{"formula": "NiSrBr₆", "sg": "R3̄m, No. 166", "xc": "r²SCAN", "enthalpy of formation [eV/atom]": -1.16}
{"formula": "Cu₂TaMg", "sg": "Pmmm, No. 47", "xc": "GGA-PBEsol", "Poisson's ratio from the Hill-averaged bulk and shear moduli": 0.316, "longitudinal acoustic velocity (polycrystalline average) [km/s]": 4.454, "transverse sound velocity vt of the polycrystalline aggregate [km/s]": 2.308, "θD from elastic constants [K]": 314.2}
{"formula": "Be₂Si₂PSb₃", "sg": "C2, No. 5", "xc": "PBEsol0+SOC", "softest optical mode frequency at q = 0 (negative if unstable) [cm^-1]": 96.21}
{"formula": "Ga₂In₂P₂SbAs", "sg": "P2, No. 3", "xc": "PET-OMAD-S (machine-learned potential)", "softest optical mode frequency at q = 0 (negative if unstable) [cm^-1]": 47.80}
{"formula": "ScCa₂Se₃", "sg": "C2/m, No. 12", "xc": "r²SCAN", "atomic volume [Å3/atom]": 23.8}
{"formula": "Cu2MnSiSe4", "sg": "I-42m", "case": "on the lattice of Cu2CdSiSe4", "xc": "LC-ωPBE", "calculated energy gap [eV]": 6.60}
{"formula": "SnHgAg₂S₂Se₂", "sg": "Fmm2, No. 42", "xc": "r²SCAN", "length of lattice vector a [Å]": 8.227, "unit cell dimension b [Å]": 8.457, "c [Å]": 12.14, "crystal density [g/cm^3]": 5.954, "average nearest-neighbor distance [Å]": 2.511, "mean Se–neighbor distance (4 nearest neighbors) [Å]": 2.638}
{"formula": "VCuLi₂S₃Se", "sg": "Cm, No. 8", "xc": "r²SCAN+SOC", "remark": "doubtful", "hole effective mass mh* harmonically averaged over directions [m_e]": 1.604}